First-principles data

r²SCAN predicts that an H atom (of a hydroxyl; nearest O at 0.972 and 2.21 Å; its O has In at 2.15 Å (which has 6 O), In at 2.36 Å (6 O), In at 2.47 Å (6 O)) at interstitial H (charge -1; as a hydroxyl; nearest metals In at 2.7 Å, In at 2.9 Å, Ga at 3.1 Å, Ga at 3.2 Å and In at 3.2 Å) in amorphous 1:2:1 indium-gallium-zinc oxide (remark: such values missed their lab check, which had only other elements; a learned potential made the glass; metals trap two of the electrons, and in HSE06 such forms are almost never as stable as charge +1; includes a lasting rearrangement of the glass) has a ²H quadrupole coupling C_Q (eQV_zz/h) of 0.278 MHz and an asymmetry parameter η of the electric field gradient tensor of 0.00. PBEsol ΔSCF on HSE06 geometries predicts that a Si atom (bonded to 3 Si at 2.35 to 2.41 Å; 2.2 Å from the defect's centre; 7.3 Å into the Si0.75Ge0.25 from the Si0.75Ge0.25/SiO2 interface at the channel's lower face) at a Si vacancy (charge -1; spin moment 1 μB; 7.3 Å into the Si0.75Ge0.25 from the Si0.75Ge0.25/SiO2 interface at the channel's upper face) in a stack of HfO₂/SiO₂/strained-Si₀.₇₅Ge₀.₂₅(001) stack (Si in-plane lattice parameter) (remark: atoms' shifts narrowly missed their lab check; one small model of the interface; the alloy is an ordered stand-in; the frozen core made Si's shifts 12% too large in test molecules) has an initial-state term of the Si 2p XPS chemical shift, measured from the mean peak position within the Si₀.₇₅Ge₀.₂₅ layer of the defect-free model of -0.24 eV. harmonic transition-state theory on RPBE//rev-vdW-DF2 predicts that the AlCl₃* → AlCl₂* + Cl* step on an Al₃Sc(111) slab with Al/Sc termination and 2.5 acac per nm² already adsorbed (2.03 nm² cell, acac: acetylacetonate) (remark: the layer rearranges into a higher form than its reference, and a lower one may exist; the barrier may be too high, as the path starts above the reactants' lowest state; may be too fast, as any rise to the separated fragments isn't counted) has a log10(k_f/s⁻¹) at 200 °C of 11.3, a log10(k_f/s⁻¹) at 300 °C of 11.5 and a log10(k_f/s⁻¹) at 400 °C of 11.6. rev-vdW-DF2//r²SCAN+rVV10 gives the reaction Y* + 3 F* + 2 PMe3(g) → Y vacancy + YF3(PMe3)2(g) at a top Y atom (originally bonded to 8 F) on (010)-oriented YF₃ surface (in-plane supercell area: 1.66 nm2) (remark: not checked against measurements) an overall ΔE per removed atom of 3.66 eV. r²SCAN molecular dynamics predicts that a knocked-on tellurium atom in diantimony tritelluride (Sb₂Te₃) (tetradymite structure, recoil atom with 6 Sb bonds, 140-atom supercell at 0 K, r2SCAN+rVV10 equilibrium lattice, kicked along [-0.35 1 -0.65 0.03], 36° off the nearest bond, line of flight 0.9 Å from the Te atom 4.2 Å ahead) (remark: not checked against measurements; from the kinematics of one head-on collision with a free atom) has a threshold H ion energy for any lasting displacement damage of 334 eV, a threshold He ion energy for any lasting displacement damage of 88.2 eV, a threshold B ion energy for any lasting displacement damage of 36.1 eV, a threshold F ion energy for any lasting displacement damage of 23.0 eV, a threshold Ar ion energy for any lasting displacement damage of 14.3 eV and a threshold As ion energy for any lasting displacement damage of 11.2 eV. rev-vdW-DF2 gives the reaction Ru(chd)* → Ru(cyclo[CH2CHCHCHCHCH])* + H* on Ru(10-15) precovered with 13.3 O per nm² (1.35 nm² cell, chd: 1,3-cyclohexadiene) (remark: this method puts whole depositions too far uphill; the layer rearranges into a higher form than its reference, and a lower one may exist; the search may have missed a lower arrangement of the layer) a ΔE_rxn (species adsorbed separately) of 0.71 eV. r²SCAN+rVV10 predicts that polar orthorhombic (Pca21) ZrO2 with Sc on 3.12% of the cation sites and V on 3.12% of the cation sites (stress-free, one quasi-random Zr30ScVO64 cell, uniform polarization reversal through the tetragonal structure) has an average volume per cation in the transition-state structure of 33.94 Å³ and a calculated energy gap (at the transition state) of 2.48 eV. r²SCAN predicts that a single interstitial Ir atom in a-AlN (charge: +1, configurational average over supercells) (remark: a learned potential made the glass; an electronic state is unsure) has an Ir Bader charge, transition-state configuration of migration of -0.51 e, a transition-state total magnetic moment for migration of 0.0 Bohr magnetons, a NN distance of Ir (migration transition state, TS) of 1.94 Å and a transition-state strain energy of the glass matrix for migration of 4.26 eV. ωB97M-V//ωB97X-D3(BJ) predicts that the gas-phase reaction e + MgCl(NiPr₂) → Mg(NiPr₂)⁺ + Cl + 2e with rearrangement of the fragment ion (remark: not checked against measurements) has a 0 K thermochemical limit for the reaction of 11.38 eV. optB88-vdW//rev-vdW-DF2 gives the reaction Si2Cl6* → 2 SiCl3* on Co/Si-terminated CoSi(100) precovered with 2.6 CH2CHCH2 per nm² (1.17 nm² cell) (remark: the same calculation in rev-vdW-DF2 missed its lab check on clean surfaces' barriers) an apparent activation energy relative to the gas-phase reactant of -0.14 eV and a coverage-induced shift of the transition-state energy from its clean-surface value, both relative to the gas phase of 1.33 eV. ωB97M-V/SMD//B3LYP-D4 with 12 explicit outer waters predicts that the aqueous equilibrium [Co(H2O)6]³⁺ + Br⁻ ⇌ [CoBr(H2O)5]²⁺ + H2O (remark: this method missed its lab check; the method's mean absolute error on like measurements is 2.5 log units; a species may have a lower form) has a decadic logarithm of the complexation constant at 25 °C of -0.7 and a ΔG°_rxn(25 °C) of 4.0 kJ/mol. transition-state theory with Eckart tunneling on PBE0-D3(BJ)//ωB97X-D3(BJ) gives the gas-phase reaction Ru(C2H5)Cp(CO)2 + C6H5OH → Ru(OC6H5)Cp(CO)2 + C2H6 (second reactant: a molecular model of a phenolic hydroxyl; surface modeled: an oxidised carbon mask, or a resist) (remark: not checked against measurements) a log10(k_∞/cm³ molecule⁻¹ s⁻¹) at 100 °C of -34.5, a log10(k_∞/cm³ molecule⁻¹ s⁻¹) at 200 °C of -30.7, a log10(k_∞/cm³ molecule⁻¹ s⁻¹) at 300 °C of -28.1 and a log10(k_∞/cm³ molecule⁻¹ s⁻¹) at 400 °C of -26.3. r²SCAN predicts that an O atom (bonded to 4 In at 2.11 to 2.28 Å) in amorphous 5:1:3 indium-gallium-zinc oxide (defect-free, melt-quenched sample 5) (remark: such values missed their lab check; a learned potential made the glass) has a ¹⁷O NMR quadrupolar coupling parameter C_Q of 1.96 MHz and an asymmetry parameter η of the electric field gradient tensor of 0.29. r²SCAN predicts that an In atom (bonded to 5 O; 3.89 Å from the defect) at an O vacancy (charge +2; the missing O was bonded to 2 In and 1 Ga; nearest metals Ga at 2.3 Å, In at 2.5 Å, In at 2.5 Å, Ga at 2.6 Å and In at 2.9 Å) in a-In-Ga-O (cation ratio In:Ga = 3:1) (remark: such values missed their lab check, which had only other elements; a learned potential made the glass) has a nuclear quadrupole interaction constant C_Q(¹¹⁵In) of -61 MHz and an asymmetry parameter η of the electric field gradient tensor of 0.81. DD-PBE0 on HSE06 geometries predicts that a defect pair of substitutional carbon on the boron site and substitutional carbon on the nitrogen site in c-boron nitride (charge +1, spin 1/2, about Cs symmetry, nucleus: C with 1 C at 1.50 Å and 3 N at 1.51 to 1.52 Å, part of the defect, 1.5 Å from the atom with the most spin) has a carbon-13 contact hyperfine coupling of -16.0 MHz, a dipolar part of the ¹³C hyperfine interaction, (A∥ − A_iso)/2 of 0.72 MHz and a ∫(ρ↑ − ρ↓) dV over the atom's Voronoi cell of -0.004 electrons. HSE06 on r²SCAN geometries gives an O atom (bonded to 1 In and 2 Zn at 1.89 to 2.05 Å) in amorphous 2:1:2 indium-gallium-zinc oxide (defect-free, melt-quenched sample 5) (remark: such values missed their lab check; a learned potential made the glass) a ¹⁷O NMR quadrupolar coupling parameter C_Q of 6.07 MHz. r²SCAN predicts that a Ga atom (bonded to 5 O; 2.77 Å from the defect) at interstitial H (charge -1; as a hydroxyl; nearest metals Ga at 2.5 Å, Zn at 2.5 Å, Zn at 2.5 Å, Zn at 2.6 Å and Ga at 2.7 Å) in a-Ga-Zn-O (cation ratio Ga:Zn = 2:1) (remark: not checked against measurements; a learned potential made the glass; metals trap two of the electrons; includes a lasting rearrangement of the glass; without the cell's charged background, about 0.2 eV higher per unit of positive charge; with the core hole its sign may differ) has a Ga 1s binding energy shift without final-state effects, relative to the Ga average in the defect-free film of 0.18 eV and an initial-state Ga 1s core-level shift (CLS) from the same atom's binding energy in the pristine structure of 0.09 eV. r²SCAN on HSE06 geometries predicts that a defect pair of substitutional yttrium on the germanium site and substitutional yttrium on the germanium site in alpha-quartz germanium(IV) oxide (charge -1, spin 1/2, about C1 symmetry, nucleus: O with 2 Ge at 1.77 to 1.93 Å and 1 Y at 2.37 Å, part of the defect, 2.42 Å from the atom with the most spin) (remark: this charge is never the stable one; in a test radical the isotropic part was over 25% off the all-electron value) has an isotropic hyperfine interaction with the oxygen-17 nucleus of -10.1 MHz and an anisotropic part b of the ¹⁷O hyperfine interaction (A∥ = a_iso + 2b) of -11.4 MHz. r²SCAN+rVV10 gives polar orthorhombic (Pca21) Hf0.5Zr0.5O2 with Sr on 3.12% of the cation sites and compensating vacancies on 1.56% of the O sites ((111) film at -2% biaxial strain, one quasi-random Zr16Hf15SrO63 cell, uniform polarization reversal with the polar and spacer layers swapping roles) an average anion displacement relative to the cations of 0.548 Å and an average dynamical charge per anion along the switching path of -1.97 e. harmonic transition-state theory on r²SCAN+rVV10//rev-vdW-DF2 gives the surface reaction NH₃* + F* → NH₂* + HF* on the Si-terminated Mo₅Si₃(110) surface (remark: the same calculation in rev-vdW-DF2 missed its lab check on barriers) a common logarithm of the rate constant of the back reaction in s⁻¹ per site, at 300 °C and unit coverages of 7.3. DD-PBE0 on r²SCAN geometries predicts that a single interstitial Mg atom in a-WO₃ (q = +2, midgap Fermi level, mean over the most stable site in each supercell) (remark: not checked against measurements; a learned potential made the glass) has a solution energy with a gas-phase Mg atom as reference of -9.02 eV. harmonic transition-state theory on rev-vdW-DF2 predicts that the reaction Ti(CH3CH(CH3)O)2* → TiO(CH3CH(CH3)O)* + CH3CHCH3* on N/Ti-terminated TiN(100) (remark: this method missed its lab check on barriers; the barrier may be too low, as DFT didn't follow the whole path) has a log10(k_f/s⁻¹) at 200 °C of 0.8, a log10(k_f/s⁻¹) at 300 °C of 3.0, a log10(k_f/s⁻¹) at 400 °C of 4.6 and a common logarithm of the rate constant of the back reaction in s⁻¹ per site, at 300 °C and unit coverages of 0.4. r²SCAN ΔSCF on r²SCAN+rVV10 geometries predicts that a surface O atom (bonded to H and Si, and to Ni of the adsorbate; 0.3 Å below the adsorbate-free surface's top heavy atom) beside the adsorbed product of the step O-Ni(C5H5)* + H2S → O-Ni(SH)* + CpH (earlier: NiCp2 binds at O-H and loses Cp as CpH) on (101)-oriented α-cristobalite SiO₂ with a single-silanol surface concentration of 4.9 × 10¹⁴ cm⁻² (surface concentration Γ = 0.61 nm⁻²) (remark: its lab check passed, but had no case like this; the product may have lower forms) has an O 1s core-level binding energy (CLBE, from the surface's pre-adsorption vacuum level, aligned to one measured peak) of 539.81 eV, an O 1s binding energy shift relative to the substrate peak of 1.84 eV, an initial-state contribution to the O 1s core-level shift relative to the substrate peak of 1.66 eV and an O 1s XPS shift due to final-state effects, measured from the substrate's own peak of 0.18 eV. rev-vdW-DF2 gives C₂H₅ adsorbed on the Ir(111) surface with 3.1 preadsorbed acetylacetonate ligands per nm² (1.61 nm² cell, acac: acetylacetonate) (remark: this method missed its lab check on clean surfaces; the layer rearranges into a higher form than its reference, and a lower one may exist; the layer has a lower arrangement that the search missed; the search may have missed a lower arrangement of the layer) a formation energy relative to CH₄(g) and H₂(g) of 1.42 eV.